{"formula": "RuSe2", "sg": "C2/m, no. 12", "xc": "r²SCAN+D3(BJ)", "softest optical mode frequency at q = 0 (negative if unstable) [cm⁻¹]": 105.7}
{"formula": "In3BP3Sb", "sg": "P3m1", "xc": "HSE06", "softest optical mode frequency at q = 0 (negative if unstable) [cm⁻¹]": 24.31}
{"formula": "CoPdAg2In", "sg": "P3m1, no. 156", "xc": "PBEsol", "softest optical mode frequency at q = 0 (negative if unstable) [cm⁻¹]": 94.46}
{"formula": "ordered Rh2NiAl0.5In2.5", "sg": "I4/mmm, no. 139", "xc": "MACE-MPA-0 (machine-learned potential)", "softest optical mode frequency at q = 0 (negative if unstable) [cm⁻¹]": 69.61}
{"formula": "Al2In2PAsSb2", "sg": "Cm", "case": "-1% uniaxial strain along [100]", "xc": "PBEsol", "softest optical mode frequency at q = 0 (negative if unstable) [cm⁻¹]": 33.50}
{"formula": "LuSH", "sg": "P6_3/mmc, no. 194", "xc": "PBEsol", "softest optical mode frequency at q = 0 (negative if unstable) [cm⁻¹]": 95.18}
{"formula": "Mg2H2O3", "sg": "P-3m1, no. 164", "case": "-2% axial strain in the [11-20] direction", "xc": "rVV10", "softest optical mode frequency at q = 0 (negative if unstable) [cm⁻¹]": 139.5}
{"formula": "CsCl-type RuAl", "case": "(110)-plane biaxial strain: -0.75%", "xc": "PBEsol", "softest optical mode frequency at q = 0 (negative if unstable) [cm⁻¹]": 319.1}